Simulation summary

Task: estimate the LAK result for orthorhombic Ti2W5 (Fmmm, no. 69) (+2% axial strain in the [100] direction).
Answer: electronic DOS in a window of about ±0.2 eV centered on the Fermi energy 0.757 states/eV per atom

Q: What does PBEsol give for TaNb2N3 (P-6m2)?
A: The electronic DOS in a window of about ±0.2 eV centered on the Fermi energy is 0.094 states/eV per atom.

Q: What does optB88-vdW give for tetragonal CuBiOTe (P4/nmm, no. 129)?
A: The electronic DOS in a window of about ±0.2 eV centered on the Fermi energy is 0.078 states/eV per atom.

Q: What does PW91 give for orthorhombic Ti3TaSi4 (Pmmm, no. 47)?
A: The electronic DOS in a window of about ±0.2 eV centered on the Fermi energy is 0.618 states/eV per atom.

Task: estimate the r2SCAN+rVV10 result for hexagonal Pd4GeSi (P-6m2, no. 187) (same cell size and shape as Ru4GeSi).
Answer: electronic DOS in a window of about ±0.2 eV centered on the Fermi energy 0.401 states/eV per atom

Task: estimate the r2SCAN+D3(BJ) result for tetragonal InBi (P4/nmm, no. 129).
Answer: electronic DOS in a window of about ±0.2 eV centered on the Fermi energy 0.257 states/eV per atom and average Fermi velocity 6.898 10⁵ m/s

Q: What does AM05 give for tetragonal TiVC2 (P4/mmm, no. 123) (same cell size and shape as TiNbC2)?
A: The electronic DOS in a window of about ±0.2 eV centered on the Fermi energy is 0.510 states/eV per atom and the average Fermi velocity is 3.758 10⁵ m/s.

Q: What does PBE give for hexagonal NbWCo6 (P-6m2, no. 187) ((0001) in-plane biaxial strain of +2.4%)?
A: The electronic DOS in a window of about ±0.2 eV centered on the Fermi energy is 0.975 states/eV per atom.

Task: estimate the optB88-vdW result for a nanosheet of MoReS4 (under an in-plane biaxial strain of +0.8%).
Answer: electronic DOS in a window of about ±0.2 eV centered on the Fermi energy 0.586 states/eV per atom

Q: What does LDA give for FeCo3PdNi3 (P-4m2) (-1.2% uniaxial strain along [001])?
A: The electronic DOS in a window of about ±0.2 eV centered on the Fermi energy is 1.157 states/eV per atom, the spin polarization near the Fermi level is -64.03 % and the maximum spin magnetic moment on a single atom is 2.507 Bohr magnetons.

Q: What does rev-vdW-DF2 give for tetragonal Sn3CuO4 (P4mm, no. 99)?
A: The electronic DOS in a window of about ±0.2 eV centered on the Fermi energy is 0.212 states/eV per atom.

Task: estimate the PBEsol result for monoclinic TiNbGe2Si2 (C2, no. 5) (-1% axial strain in the [100] direction).
Answer: electronic DOS in a window of about ±0.2 eV centered on the Fermi energy 0.274 states/eV per atom, strain-induced change in total energy 1.468 meV/atom and uniaxial stress (+ tensile, − compressive) -3.129 GPa

Task: estimate the PBE+D3(BJ) result for orthorhombic AlP3N4 (Pmm2, no. 25).
Answer: electronic DOS in a window of about ±0.2 eV centered on the Fermi energy 0.279 states/eV per atom

Task: estimate the PBEsol result for tetragonal Sn2Cd2Se3Te (P4/mmm, no. 123) (same cell size and shape as Sn2Ge2Se3Te).
Answer: electronic DOS in a window of about ±0.2 eV centered on the Fermi energy 0.191 states/eV per atom

Q: What does PBE give for rock-salt HfC (Fm-3m) (-3% biaxial strain in the (110) plane)?
A: The electronic DOS in a window of about ±0.2 eV centered on the Fermi energy is 0.141 states/eV per atom, the strain-induced change in total energy is 41.99 meV/atom and the mean in-plane stress σ∥ (positive = tensile) is -18.14 GPa.

Q: What does WC give for delta-WC (shear strain of +2.4% between the [1-100] and [11-20] directions)?
A: The electronic DOS in a window of about ±0.2 eV centered on the Fermi energy is 0.146 states/eV per atom, the strain-induced change in total energy is 4.283 meV/atom and the τ_shear is 5.708 GPa.

Task: estimate the SCAN result for B2 WMo.
Answer: electronic DOS in a window of about ±0.2 eV centered on the Fermi energy 0.458 states/eV per atom and energy relative to the Ama2 phase -118.6 meV/atom

Q: What does r²SCAN give for rhombohedral Nb2CAl (R-3m, no. 166)?
A: The electronic DOS in a window of about ±0.2 eV centered on the Fermi energy is 0.561 states/eV per atom and the average Fermi velocity is 4.221 10⁵ m/s.

Task: estimate the WC result for rhombohedral Mn2STe (R-3m, no. 166) (+2.4% axial strain in the [0001] direction) (remark: doubtful).
Answer: electronic DOS in a window of about ±0.2 eV centered on the Fermi energy 0.275 states/eV per atom

Q: What does PBEsol give for rhombohedral TiNbCN (R3m, no. 160)?
A: The electronic DOS in a window of about ±0.2 eV centered on the Fermi energy is 0.338 states/eV per atom and the average Fermi velocity is 6.414 10⁵ m/s.

Q: What does PBEsol give for ZrWSi2 (Pmmm) (at 9 GPa)?
A: The electronic DOS in a window of about ±0.2 eV centered on the Fermi energy is 0.548 states/eV per atom and the average Fermi velocity is 5.491 10⁵ m/s.

Q: What does PBE give for monoclinic SnSi3C2Ge2 (Cm, no. 8) ((010) in-plane biaxial strain of -0.5%)?
A: The electronic DOS in a window of about ±0.2 eV centered on the Fermi energy is 0.261 states/eV per atom, the strain-induced change in total energy is 0.528 meV/atom and the mean in-plane stress σ∥ (positive = tensile) is -0.901 GPa.

Q: What does r²SCAN give for Co2NiSi6 (I4/mmm) (-1.2% biaxial strain in the (001) plane)?
A: The electronic DOS in a window of about ±0.2 eV centered on the Fermi energy is 0.232 states/eV per atom, the strain-induced change in total energy is 2.730 meV/atom and the mean in-plane stress σ∥ (positive = tensile) is -2.862 GPa.

Task: estimate the LDA result for hexagonal WMo2C3 (P-6m2, no. 187) (external pressure of 6 GPa).
Answer: electronic DOS in a window of about ±0.2 eV centered on the Fermi energy 0.189 states/eV per atom

Task: estimate the r2SCAN+rVV10 result for monoclinic SnReSe2Te2 (Pm, no. 6) (external pressure of 4.5 GPa).
Answer: electronic DOS in a window of about ±0.2 eV centered on the Fermi energy 0.401 states/eV per atom

Q: What does PBE give for tetragonal V3Fe3Ga2C2 (P-4m2, no. 115)?
A: The electronic DOS in a window of about ±0.2 eV centered on the Fermi energy is 0.861 states/eV per atom, the spin polarization near the Fermi level is -29.28 % and the maximum spin magnetic moment on a single atom is 1.741 Bohr magnetons.

Q: What does r²SCAN give for rutile-type RuO2 ((001) in-plane biaxial strain of -1.2%)?
A: The electronic DOS in a window of about ±0.2 eV centered on the Fermi energy is 0.464 states/eV per atom.

Task: estimate the r²SCAN result for trigonal Hf2Ta (P-3m1, no. 164).
Answer: electronic DOS in a window of about ±0.2 eV centered on the Fermi energy 1.198 states/eV per atom

Task: estimate the WC result for hexagonal AlSn2N (P6_3/mmc, no. 194) (same cell size and shape as InSn2N) (remark: doubtful: the k-mesh, or the interpolation on it, may be too coarse).
Answer: electronic DOS in a window of about ±0.2 eV centered on the Fermi energy 0.377 states/eV per atom

Q: What does PBE give for cubic MoW3 (Fm-3m, no. 225) (under biaxial strain of +2% in the (001) plane, other dimensions fixed) (remark: doubtful: the k-mesh, or the interpolation on it, may be too coarse)?
A: The electronic DOS in a window of about ±0.2 eV centered on the Fermi energy is 0.524 states/eV per atom and the average Fermi velocity is 5.180 10⁵ m/s.

Q: What does rev-vdW-DF2 give for monoclinic AlBNP (Cm, no. 8)?
A: The electronic DOS in a window of about ±0.2 eV centered on the Fermi energy is 0.098 states/eV per atom.

Q: What does PW91 give for tetragonal Co2CuAl (P4/mmm, no. 123)?
A: The electronic DOS in a window of about ±0.2 eV centered on the Fermi energy is 1.250 states/eV per atom, the spin polarization near the Fermi level is -73.01 % and the maximum spin magnetic moment on a single atom is 0.664 Bohr magnetons.